Calculations on Ta on Hf's site next to interstitial O in HfZrO4 (Pc) (polar orthorhombic phase, Hf and Zr in alternate (001) planes, charge -2, spin 1/2, about C1 symmetry) with PBEsol on HSE06 geometries yield a net spin on all the Hf atoms of 0.08 electrons, a net spin on all the O atoms of 0.28 electrons, a net spin on all the Ta atoms of 0.56 electrons and a net spin on all the Zr atoms of 0.08 electrons.

Calculations on a Nb atom occupying a Hf lattice site paired with interstitial O in monoclinic hafnium(IV) oxide (P21/c, no. 14) (q = -2, S = 1/2, approximately C1 symmetry) with r²SCAN on HSE06 geometries yield a net spin on all the Hf atoms of 0.04 electrons, a net spin on all the Nb atoms of 0.76 electrons and a net spin on all the O atoms of 0.20 electrons.

With DD-PBE0 on HSE06 geometries, we obtain for Hf on Si's site next to Mg on Si's site in α-quartz SiO2 (P3221) (charge -1, spin 1/2, about C1 symmetry) (remark: HSE06, which gave the structure, may spread the hole too far) a net spin on all the Hf atoms of 0.00 electrons, a net spin on all the Mg atoms of -0.01 electrons, a net spin on all the O atoms of 1.01 electrons and a net spin on all the Si atoms of 0.00 electrons.

With r²SCAN on HSE06 geometries, we obtain for Si on Hf's site next to a vacancy of O in HfSiO4 (I41/amd) (charge -1, spin 1/2, about C1 symmetry) a net spin on all the Hf atoms of 0.02 electrons, a net spin on all the O atoms of 0.31 electrons and a net spin on all the Si atoms of 0.67 electrons.